DFT results

Crystal & Symmetry & Case & Functional & Remark & Result \\
\hline
Hg1 Mg1 S3 Zn1 & P3m1, trigonal & Ag_{Hg} defect (site 2 of 2), 1 out of 6 & r²SCAN+D3(BJ) & doubtful: the moment doesn't fit the electron count, so bands are partly filled on this k-mesh & total magnetization of the cell 0.556 Bohr magnetons; max. atomic spin moment ms 0.086 Bohr magnetons \\
Ca2In2Bi3 & C2/m & - & GGA-PBEsol & - & cell volume per atom 32.1 A^3/atom \\
ScHfGe4 & Amm2 & (010) surface, 7.6 Å film & GGA-PBEsol & - & surface energy σ 1.73 J/m2 \\
Au1 P8 Pd3 & R-3, rhombohedral & - & GGA-PBEsol & - & DOS near EF (about ±0.4 eV) 0.358 states/eV per atom \\
Cu2 La3 Ni7 & C2/m, monoclinic & - & r²SCAN+rVV10 & - & DOS near EF (about ±0.4 eV) 0.631 states/eV per atom \\
Au2 Ni4 Sn7 & C2/m, monoclinic & (100) slab, 13.2 Å thick film & HSE & doubtful & work function Φ 4.55 eV \\
C2 Hf2 N1 Zr1 & P-3m1, trigonal & - & r²SCAN & - & cell volume per atom 12.4 A^3/atom \\
Ni1 S4 Zr2 & Cm, monoclinic & (010) slab, 9.1 Å thick film & LDA+U & doubtful: it includes the strain energy of another functional's geometry & surface energy σ 1.13 J/m2 \\
AgAlSe2 & P-4m2 & - & HSE & - & lattice constant a 3.949 Å; unit cell dimension c 6.352 Å \\
Mo2ZnO4 & P-1 & neutral Zn vacancy, 42-atom cell & r²SCAN & - & DOS near EF (about ±0.4 eV) 0.300 states/eV per atom \\
Hf1 S3 Se1 Ta1 & Pm, monoclinic & sheet, 2-layer & r²SCAN+D3(BJ) & doubtful & work function Φ 5.21 eV \\
Ba4Ag3Cu & Pmm2 & neutral Ba vacancy (next to 3 Ag and 4 Cu), 32-atom cell, from the pure elements & r²SCAN+SOC & doubtful: it includes the strain energy of another functional's geometry & E_f 1.55 eV \\
Al1 Rb1 S2 & Ama2, orthorhombic & - & HSE & - & cell volume per atom 32.5 A^3/atom \\
Pt3 S2 Se6 V1 & Pm, monoclinic & sheet, 2-layer & HSE06+D3(BJ) & - & magnetic moment 0.08 μ_B/atom \\
ZrPdGe & Pnma & (001) surface, 11.5 Å film & r²SCAN+D3(BJ)-ATM & - & calculated band gap 0.00 eV \\
Ca1 Cd1 Pd1 & Pnma, orthorhombic & (010) slab, 8.6 Å thick film & HSEsol & doubtful & DOS near EF (about ±0.2 eV) 0.410 states/eV per atom \\
Al1 C1 Sc2 Zr1 & P4/mmm, tetragonal & neutral V_{Zr} defect, 30 atoms per supercell & rMS-RPBEl & - & DOS near EF (about ±0.4 eV) 0.358 states/eV per atom \\
Cs3Rb2I5 & C2/m & (100) surface, 22.9 Å film & HISS & - & E_vac − E_CBM 1.64 eV \\
Al2 Mo4 Ta1 W1 & R-3m, rhombohedral & neutral V_{Al} defect, 32-atom supercell, elemental reference states & r²SCAN & doubtful & E_f 2.30 eV \\
ordered Hf2.5Ti2.5Ge3 & Amm2, orthorhombic & neutral V_{Hf} defect (next to 5 Ge, 5 Hf and 5 Ti), 32 atoms per supercell & HSE & - & DOS near EF (about ±0.4 eV) 0.402 states/eV per atom \\
B1 S2 Se3 Y6 & C2/m, monoclinic & (010) slab, 11.7 Å thick film & r²SCAN & - & DOS near EF (about ±0.2 eV) 0.464 states/eV per atom \\
Ge1 Si5 & Cc, monoclinic & neutral V_{Si} defect (site 1 of 5), 72 atoms per supercell & HSE & doubtful: a hybrid seldom loses a moment, so this one has probably kept a false state from its start & total magnetization of the cell 0.000 Bohr magnetons; max. atomic spin moment ms 0.224 Bohr magnetons \\
Au2 Ba1 & I41/amd, tetragonal & (100) slab, 8.9 Å thick film & r²SCAN+SOC & - & calculated band gap 0.00 eV \\
TiAl3-type TaPd3 & - & Ag_{Pd} defect (site 2 of 2), 1 out of 27 & r²SCAN & - & substitution energy E_sub 1.22 eV \\
Fe1 Rh2 S4 & I41/amd, tetragonal & Cl_{S} defect, 1 out of 16 & HISS & - & total magnetization of the cell 15 Bohr magnetons; max. atomic spin moment ms 3.223 Bohr magnetons \\
In1 Pd2 & Pnma, orthorhombic & Au_{Pd} defect (site 1 of 2), 1 out of 16 & optPBE-vdW & doubtful: it includes the strain energy of another functional's geometry & substitution energy E_sub 0.34 eV \\
Hg3 In2 Mg3 Tl1 Y3 & Imm2, orthorhombic & - & GGA-PBEsol & - & formation enthalpy -0.46 eV/atom \\
As1 Hf1 Ni4 P3 Ti1 Zr1 & Pm, monoclinic & - & BEEF-vdW & doubtful: it includes the strain energy of another functional's geometry & energy of mixing ΔE_mix (reference states: HfZrTiNi4As4 and HfZrTiNi4P4, both in space group Pm) -12.51 meV/atom \\
Hf2 Ni1 Zr1 & P4/mmm, tetragonal & - & PBEsol+DMFT & - & max. long-lived d moment (PM state) 0.081 Bohr magnetons; largest instantaneous d-shell magnetic moment 1.041 Bohr magnetons; quasiparticle mass enhancement 1.079 \\
Cs1 K1 Mg2 Sb2 & P4mm, tetragonal & - & HSE & - & calculated widest DOS gap near the Fermi level EF 1.605 eV; calculated HOMO-LUMO gap 1.605 eV \\
In2Al2PAs3 & Cmm2 & - & TASK & - & reciprocal of the direction-averaged inverse hole effective mass 0.251 mₑ \\
CoTeI & C2/m & sheet, 3 layers & HSEsol & - & E_vac − E_CBM 4.14 eV \\